Calculated properties

| crystal | space group | case | theory | remark | result |
|---|---|---|---|---|---|
| C14 Laves phase TiFe2 | P63/mmc | - | GGA-PBE | - | magnetic moment 0.9 μB per atom |
| Au2Pb intermetallic | Fd-3m, cubic | +1.2% isotropic strain within the (110) plane | SevenNet-0 (machine-learned potential) | without LO-TO splitting | maximum zone-center phonon frequency (no LO-TO splitting) 146 cm^-1 |